First-principles data

When Cl on O's site next to Ge on Zr's site in monoclinic ZrO2 in P21/c (charge 0, spin 1/2, on the O site with 3 Zr at a mean 2.09 Å, about C1 symmetry, nucleus: O with 1 Ge at 1.82 Å and 2 Zr at 2.06 to 2.17 Å, 1.82 Å from the atom with the most spin) is calculated with PBEsol on HSE06 geometries (remark: this charge is never the stable one), the isotropic ¹⁷O hyperfine coupling a is -30.5 MHz, the axial ¹⁷O hyperfine coupling b (A∥ = a + 2b) is -8.21 MHz, the quadrupole coupling eQVzz/h of ¹⁷O is -3.76 MHz and the net spin on the atom (in its Voronoi cell) is 0.051 electrons. When a defect pair of an In-on-Ga substitution and the Ga vacancy in monoclinic Ga$_{2}$O$_{3}$ (charge -1, spin 1, on the Ga site with 4 O at a mean 1.84 Å and the Ga site with 6 O at a mean 2.00 Å, about Cs symmetry, nucleus: O with 2 Ga at 1.98 Å, with the most spin) is calculated with HSE06, the isotropic ¹⁷O hyperfine coupling a is -24.0 MHz, the axial ¹⁷O hyperfine coupling b (A∥ = a + 2b) is -67.7 MHz, the quadrupole coupling eQVzz/h of ¹⁷O is -14.6 MHz, the field-gradient asymmetry η is 0.29, the net spin on the atom (in its Voronoi cell) is 0.933 electrons and the net s spin on the atom (in its PAW sphere) is 0.013 electrons. When a defect pair of a B-on-Mg substitution and a F-on-O substitution in MgO (magnesium oxide) in #225 (charge -1, spin 1/2, about Cs symmetry, nucleus: O with 1 B at 1.41 Å and 5 Mg at 2.01 to 2.42 Å, 1.41 Å from the atom with the most spin) is calculated with DD-PBE0 on HSE06 geometries, the isotropic ¹⁷O hyperfine coupling a is -15.2 MHz, the axial ¹⁷O hyperfine coupling b (A∥ = a + 2b) is -15.2 MHz, the quadrupole coupling eQVzz/h of ¹⁷O is 3.28 MHz and the net spin on the atom (in its Voronoi cell) is 0.084 electrons. When a Pd-on-Al substitution in sapphire (Al$_{2}$O$_{3}$) (charge 0, spin 1/2, about C1 symmetry, nucleus: O with 3 Al at 1.80 to 1.92 Å and 1 Pd at 2.10 Å, 2.1 Å from the atom with the most spin) is calculated with DD-PBE0 on HSE06 geometries, the isotropic ¹⁷O hyperfine coupling a is -83.9 MHz, the axial ¹⁷O hyperfine coupling b (A∥ = a + 2b) is -23.6 MHz, the quadrupole coupling eQVzz/h of ¹⁷O is 2.52 MHz and the net spin on the atom (in its Voronoi cell) is 0.131 electrons. We ran HSE06 on a defect pair of a N-on-O substitution and a Ti-on-Hf substitution in polar orthorhombic HfO$_{2}$ in #29 (charge 0, spin 1/2, on the O site with 3 Hf at a mean 2.10 Å, about C1 symmetry, nucleus: O with 3 Hf at 2.11 to 2.21 Å and 1 Ti at 2.28 Å, 2.68 Å from the atom with the most spin) (remark: this charge is never the stable one; the electron may be partly the host's own) and found that its isotropic ¹⁷O hyperfine coupling a is -18.6 MHz, its axial ¹⁷O hyperfine coupling b (A∥ = a + 2b) is -6.11 MHz, its quadrupole coupling eQVzz/h of ¹⁷O is -2.09 MHz, its field-gradient asymmetry η is 0.31, its net spin on the atom (in its Voronoi cell) is 0.037 electrons and its net s spin on the atom (in its PAW sphere) is 0.002 electrons. When a defect pair of a F-on-O substitution and a W-on-Hf substitution in HfZrO$_{4}$ (hafnium zirconium oxide) in #7 (polar orthorhombic phase, Hf and Zr in alternate (001) planes, charge -1, spin 1, on the O site with 2 Hf and 1 Zr at a mean 2.11 Å, about C1 symmetry, nucleus: O with 2 Zr at 1.99 to 2.10 Å and 1 W at 2.06 Å, 2.06 Å from the atom with the most spin) is calculated with PBEsol on HSE06 geometries, the isotropic ¹⁷O hyperfine coupling a is -0.58 MHz, the axial ¹⁷O hyperfine coupling b (A∥ = a + 2b) is -3.37 MHz and the net spin on the atom (in its Voronoi cell) is 0.102 electrons.